DFT results

| crystal | case | method | remark | result |
|---|---|---|---|---|
| slab model of the tetragonal HfO2 (100) surface (P42/nmc, free-standing, 8 cation layers) | indexing cell 3.6 × 3.6 × 5.2 Å, biaxial strain: +3%, adsorbates: none | r²SCAN+rVV10 | not checked against measurements; the film left that phase as it relaxed, and what it became depends on the search | mean bond length of O bound to 3 cations (at the surface) 2.16 Å; mean Bader charge of O bound to 3 cations (at the surface) -1.31 e |
| a free-standing (-111) film of 8 cation layers cut from monoclinic (P21/c) Hf0.5Zr0.5O2 | Hf and Zr in alternate planes, with 4 H2O taken up on each face per 44 Å² cell | r²SCAN+rVV10 | not checked against measurements; some molecules are loosely bound and turn easily; sensitive to the arrangement of H | mean bond length of O bound to 3 cations (at the face with the lower vacuum level) 2.13 Å; mean Bader charge of O bound to 3 cations (at the face with the lower vacuum level) -1.32 e; mean bond length of O bound to 4 cations (at the face with the lower vacuum level) 2.18 Å; mean Bader charge of O bound to 4 cations (at the face with the lower vacuum level) -1.35 e; mean bond length of OH bound to 1 cation (at the face with the lower vacuum level) 2.14 Å; mean Bader charge of OH bound to 1 cation (at the face with the lower vacuum level) -0.69 e |
| slab model of the orthorhombic Pca21 ZrO2 (001) surface (free-standing, 6 cation layers) | polar direction [001], H2O taken up on top and bottom (3 each per 27 Å² cell), faces identified by the polarization of the freshly cut slab | r²SCAN+rVV10 | not checked against measurements; the film left that phase as it relaxed, and what it became depends on the search | mean bond length of O bound to 3 cations (at the polarization's negative face) 2.10 Å; mean Bader charge of O bound to 3 cations (at the polarization's negative face) -1.30 e; mean bond length of OH bound to 2 cations (at the polarization's negative face) 2.19 Å; mean Bader charge of OH bound to 2 cations (at the polarization's negative face) -0.70 e; mean Bader charge of H2O bound to no cations (at the polarization's negative face) -0.02 e |